Al3As2GaSb2 [R3m, No. 160] / AM05 / average volume per atom 26 Å³ per atom
rocksalt FNa / PBE+D3 / computed band-gap energy 6.3 eV [measured: band gap = 11.5 eV]
BiSbTe3, 2D sheet / r²SCAN+D3(BJ) (remark: doubtful) / conduction band minimum below the vacuum level 4.3 eV
C5PtSi5Sn [P3m1, No. 156], uniaxial strain ∥ [1-100]: +1.6% / GGA-PBEsol / unit-cell parameter a 3.198 angstrom / c-axis length 17.00 angstrom / calculated density 5.731 g/cm³ / nearest-neighbor distance averaged over all atoms 1.934 angstrom / minimum first-shell coordination distance d_min of C 1.842 angstrom / distance from C to its farthest first-shell neighbor 2.171 angstrom
MoS2Se2W [P-6m2, No. 187], (0001)-plane biaxial strain: -0.5% / PBE+D3(BJ) (remark: without LO-TO splitting) / top zone-centre optical mode 458 cm⁻¹
pyrite-type CdSe2, (001)-plane biaxial strain: +2%, cell clamped out of plane / GGA-PBEsol / computed Eg^dir 0.666 eV
CsGe [Cmcm, No. 63] / GGA-PBEsol / D(E) averaged from about 0.2 eV below to about 0.2 eV above EF 0.628 states/eV per atom
Cl4MgZn [P-4m2, No. 115] / DFT-LDA (remark: doubtful) / hole eff. mass (directional harmonic avg.) 1.601 m_0
MnCoNi2 [Pmmm], -1% uniaxial strain along [001] / r2SCAN meta-GGA / net magnetic moment μ 0.0 Bohr magnetons per atom
NbS8W3 [P-6m2, No. 187], pressurized to 0.5 GPa / PBE+D3(BJ) (remark: doubtful) / D(E) averaged from about 0.4 eV below to about 0.4 eV above EF 0.186 states/eV per atom
YZrFe4 [F-43m] / GGA-PBEsol / net magnetic moment μ 1.0 Bohr magnetons per atom
CoFeNi6 [R-3m, No. 166] / SevenNet-l3i5 (machine-learned potential) / formation energy from the elements 0.1 eV/atom
Co2Mn [P-3m1, No. 164] / PET-OMat-S (machine-learned potential) / average volume per atom 10 Å³ per atom
MoS2Se2Sn [P3m1, No. 156] / PBE+D3(BJ) / average volume per atom 21 Å³ per atom
Ir2MgScY4 [R-3m, No. 166] / optB88-vdW (remark: doubtful: it includes the strain energy of another functional's geometry) / formation energy from the elements -0.4 eV/atom
defect chalcopyrite HgGa2Se4 [I-4] / GGA-PBEsol (remark: doubtful) / static εr 13